{"formula": "CsNaZnTe2 (cesium sodium zinc telluride)", "sg": "C2/c, No. 15", "xc": "r2SCAN+rVV10", "effective electron mass in the c direction [m₀]": 0.32, "effective electron mass along a* [m₀]": 0.39, "electron effective mass along [010] [m₀]": 0.55}
{"formula": "RbCdGaF6", "sg": "Imma", "xc": "DFT-r2SCAN", "electron mass parallel to the a-axis [m₀]": 0.53, "effective electron mass in the c direction [m₀]": 0.59, "electron effective mass along [010] [m₀]": 0.61}